We ran DFT (r2SCAN) on ScInB2O6 [R-3] (calculated at 600 K) and found that its lattice heat conductivity is 6.6 W m⁻¹ K⁻¹, its phonon thermal conductivity of the isotopically pure crystal is 6.8 W m⁻¹ K⁻¹, its lattice thermal conductivity at a grain size of 100 nm is 4.8 W m⁻¹ K⁻¹, its lattice thermal diffusivity (D_lat) is 1.9 mm²/s, its isochoric heat capacity per unit volume is 3.42 MJ/(m³ K) and its mode-heat-capacity-weighted average anharmonic linewidth as a percentage of frequency is 2.4.
When ZnIn2SnAs4 [I-42m] is calculated with HSE06 + SOC, the intrinsic conductivity per unit relaxation time (σ/τ) at T = 300 K is 5.9e-05 ×10¹⁸ per Ω m s, the intrinsic conductivity per unit relaxation time (σ/τ) at T = 600 K is 0.022 ×10¹⁸ per Ω m s and the intrinsic conductivity per unit relaxation time (σ/τ) at T = 900 K is 0.19 ×10¹⁸ per Ω m s.